P₄Sr in No. 14, neutral missing P atom (4-fold site), 30-atom cell by DFT-PBEsol (remark: doubtful: the moment doesn't fit the electron count, so bands are partly filled on this k-mesh) → computed E_LUMO − E_HOMO 0.000 eV
stannite-type Cu₂GeTe₄Zn, substitutional Mn impurity at the Ge site, 1 in 4 by DFT-HSE06 (remark: doubtful: the moment doesn't fit the electron count, so bands are partly filled on this k-mesh) → computed E_LUMO − E_HOMO 0.000 eV, total spin magnetic moment of the cell 3.75 Bohr magnetons, largest on-site spin moment 4.491 Bohr magnetons
1T-S₂Ti, substitutional vanadium impurity at the Ti site, 1 in 9 by B1WC (remark: doubtful: the moment doesn't fit the electron count, so bands are partly filled on this k-mesh) → computed E_LUMO − E_HOMO 0.000 eV, total spin magnetic moment of the cell 1.25 Bohr magnetons, largest on-site spin moment 1.274 Bohr magnetons
Ga₅InSb₆ in No. 146, neutral missing Ga atom (site 2 of 3), 24-atom cell by optB88-vdW → computed E_LUMO − E_HOMO 0.000 eV
MgHgTe2 in C2/c, As substituting for Te, 1 in 16 by DFT-PBEsol → computed E_LUMO − E_HOMO 0.000 eV
AgCl₇Cs₂ in No. 12 by HSEsol → computed E_LUMO − E_HOMO 1.724 eV
Cu₂NiO₄Sn in No. 10, neutral O self-interstitial, 32-atom cell by DFT-PBEsol (remark: doubtful: the moment doesn't fit the electron count, so bands are partly filled on this k-mesh) → computed E_LUMO − E_HOMO 0.000 eV
Al₂In₄NP₅ in No. 6, substitutional Sn impurity at the P site (site 4 of 5), 1 in 10 by HISS → computed E_LUMO − E_HOMO 0.000 eV
Ni2GeO4 in Fd-3m, Au substituting for Ni, 1 in 8 by PBEsol+U (remark: doubtful: the moment doesn't fit the electron count, so bands are partly filled on this k-mesh) → computed E_LUMO − E_HOMO 0.000 eV
CuO₈P₂Sr₂ in No. 12 by HSEsol (remark: not the ground state) → computed E_LUMO − E_HOMO 3.521 eV, largest on-site spin moment 0.761 Bohr magnetons
SnGeSi in I-4m2 by DFT-PBEsol → computed E_LUMO − E_HOMO 0.162 eV
β-O₃Te, substitutional Li impurity at the Te site, 1 in 8 by DFT-HSE06 → computed E_LUMO − E_HOMO 0.000 eV, total spin magnetic moment of the cell 5 Bohr magnetons, largest on-site spin moment 0.649 Bohr magnetons
Al₃GaP₃Sb in No. 156, neutral missing Al atom (next to 4 P), 32-atom cell by DFT-HSE06 → computed E_LUMO − E_HOMO 0.000 eV
Ge₅Si₂ in No. 44, neutral missing Ge atom (site 6 of 6), 28-atom cell by TASK → computed E_LUMO − E_HOMO 0.000 eV
MoSTe in No. 156 by HSE06+D3(BJ) → computed E_LUMO − E_HOMO 0.132 eV
TlSe-type GaInTe₂, substitutional Sb impurity at the In site, 1 in 8 by optPBE-vdW → computed E_LUMO − E_HOMO 0.000 eV
stannite-type Cu₂SiTe₄Zn, substitutional As impurity at the Zn site, 1 in 4 by TPSSh → computed E_LUMO − E_HOMO 0.000 eV
Al₃InN₃P in No. 6, neutral P-on-N antisite (site 3 of 3), 32-atom cell by DFT-PBEsol → computed E_LUMO − E_HOMO 0.148 eV
Al₂CNb₃ in No. 213, substitutional Cr impurity at the Nb site, 1 in 24 by DFT-HSE06 (remark: doubtful: the moment doesn't fit the electron count, so bands are partly filled on this k-mesh) → computed E_LUMO − E_HOMO 0.000 eV, total spin magnetic moment of the cell 2.001 Bohr magnetons, largest on-site spin moment 3.011 Bohr magnetons
F₁₁NaVZr₂ in No. 12 by LC-ωPBE → computed E_LUMO − E_HOMO 9.030 eV, largest on-site spin moment 2.440 Bohr magnetons
Ba₂Ge₂OY₂ in No. 139, substitutional S impurity at the O site, 1 in 5 by SG4 → computed E_LUMO − E_HOMO 0.000 eV
GaInLi₂Te₄ in No. 82, neutral Ga-on-Li antisite (site 2 of 2), 40-atom cell by evGW@r2SCAN → computed E_LUMO − E_HOMO 1.694 eV
B20 CoSi in P213, Hf substituting for Co, 12.5% Hf by mBEEF → computed E_LUMO − E_HOMO 0.000 eV
In3AlP2Sb2 in Amm2, S substituting for P, 25% S by BEEF-vdW → computed E_LUMO − E_HOMO 0.000 eV
Al₂Ru in No. 139, substitutional Rh impurity at the Al site, 1 in 18 by DFT-HSE06 → computed E_LUMO − E_HOMO 0.000 eV
PtN2 in Pa-3, Be substituting for N, 1 in 16 by r2SCAN+D3(BJ)-ATM → computed E_LUMO − E_HOMO 0.000 eV
AsIn₅P₂Sb₂ in No. 8, neutral H interstitial defect, 30-atom cell by GAM → computed E_LUMO − E_HOMO 0.000 eV
AlGa₃N₃P in No. 6, substitutional Si impurity at the N site (site 1 of 3), 1 in 12 by DFT-r2SCAN → computed E_LUMO − E_HOMO 0.026 eV
chalcopyrite CdSnAs2 in I-42d, Ga substituting for Cd, 1 in 8 by DFT-HSE06 → computed E_LUMO − E_HOMO 0.000 eV
rock-salt SrO in Fm-3m, Ir substituting for Sr, 1 in 27 by MS-PBEl → computed E_LUMO − E_HOMO 0.000 eV
InCrO2 in R-3m, Ni substituting for Cr, 1 in 7 by DFT-HSE06 → computed E_LUMO − E_HOMO 0.000 eV, total spin magnetic moment of the cell 19 Bohr magnetons, largest on-site spin moment 2.873 Bohr magnetons
Mg₃O₈V₂ in No. 64, substitutional Br impurity at the O site (site 1 of 3), 1 in 16 by PBE0 → computed E_LUMO − E_HOMO 3.683 eV, total spin magnetic moment of the cell 1 Bohr magnetons, largest on-site spin moment 0.766 Bohr magnetons